{"formula": "trigonal TaSn3S4Se4", "sg": "P3m1, No. 156", "xc": "r²SCAN", "remark": "doubtful: it includes the strain energy of another functional's geometry", "formation enthalpy [eV/atom]": -0.58}